With r2SCANh, we obtain for Mn3Ti2SnO12 (Cmm2) an energy of formation of -2.35 eV per atom.
With r2SCAN+rVV10, we obtain for NbTlSe3 (Cmc21) an energy of formation of -0.72 eV per atom.